Simulation summary

According to DFT-r2SCAN, MgSc8SiS10 in C2/m has a density of 3.07 g/cm³, a cohesive energy of 5.38 eV/atom and a states at Fermi level of 0.271 per eV per atom.

At the r²SCAN+rVV10 level, Sc31As10S30 in P1 shows a shear modulus of 51 GPa and a Young's modulus of 125 GPa.

At the DFT-r2SCAN level, SnBa2B6S12 in R-3 shows a shear modulus of 11 GPa and a Young's modulus of 30 GPa.

According to r²SCAN+rVV10, InMgSi2Te6 in R3 has a volume of 30.5 Å³ per atom.

At the DFT-PBEsol level, PbCd2Ti10B16 in P3m1 shows a formation energy of -0.92 eV per atom.

At the r²SCAN+rVV10 level, ZnBa2O3 in Immm shows a density of 6.19 g/cm³, an energy above competing phases of 123 meV/atom and a cohesive energy of 4.82 eV/atom.

At the DFT-r2SCAN level, the neutral V_S defect in Ca15PoS14 in Immm (sulfur chemical potential at its upper limit) shows a formation energy of 5.35 eV.

At the r²SCAN+rVV10 level, SnZn3O2F6 in P2/m shows a volume of 11.6 Å³ per atom.

At the r²SCAN+rVV10 level, the (110) CaRb2CsH5 surface in Immm shows an ionization potential of 3.58 eV.

At the DFT-r2SCAN level, interstitial H in B20 RhSi in P213 shows a binding energy of one added H atom of -1.10 eV and a volume that one added H atom takes up of 3.0 Å³.

At the DFT-HSE06 level, NaLi3Si4O10 in C2/m shows a calculated least direct gap of 6.19 eV.

According to DFT-r2SCAN, Mn2Ir3Ga in P4/mmm has a formation energy of -0.44 eV per atom.

At the DFT-r2SCAN level, the (001) NbTaC2 surface in P4/nmm (remark: on (001), O next to Ta, H to C) shows an energy of H2O's fragments side by side in r2SCAN of -0.50 eV.

According to r²SCAN+rVV10, AlLiTe2 in Pna2_1 has a calculated band gap of 2.73 eV.

According to r²SCAN+rVV10, Ba2XeO6 in P-3m1 has a bulk modulus of 81 GPa.

At the DFT-r2SCAN level, NaLa3Tl4 in Im-3m shows a volume of 30.7 Å³ per atom.

According to DFT-r2SCAN, ThLa3O6I in C2/m has a formation energy of -3.63 eV per atom.

According to DFT-r2SCAN, the (021) WAl2O6 surface in Pbcn has a surface energy of 1.26 J/m².

At the evGW0 from r²SCAN level, TlCs3Cl4 in P4/mmm shows a least direct gap by evGW0 of 7.17 eV.

At the DFT-HSE06 level, Cr2AlFeO6 in R3 shows a largest atomic moment of 3.95 μB, a magnetisation of 0.00 T and a lead of parallel spins over the best other order of -93 meV per magnetic atom.

According to DFT-r2SCAN, TaTi2B6 in P6/mmm has a bulk modulus of 281 GPa.

At the r²SCAN+rVV10 level, K5Pd7Sc5Te19 in Pm shows a formation energy of -0.95 eV per atom.

According to DFT-r2SCAN, LiCuAlBS4 in Pc has an electrons' distance to the next band at their edge of 0.95 eV, a holes' least distance to the next band, among the states near their edge of 0.01 eV, a hole mass in the lightest direction of 1.69 mₑ, a hole mass in the heaviest direction of 3.88 mₑ, a distance from the holes' edge to the other spin's of 0.00 eV and a holes' distance to the next band at their edge of 0.31 eV.

According to r²SCAN+rVV10, Rb2Si4O9 in P31m (remark: with most of the surface rearranged) has a mean surface energy of the equilibrium shape of 0.34 J/m², a share of the equilibrium shape on its main form of face of 86 %, a flatness of the equilibrium shape of 1 and a formation energy of a 5 nm particle of -2.772 eV per atom.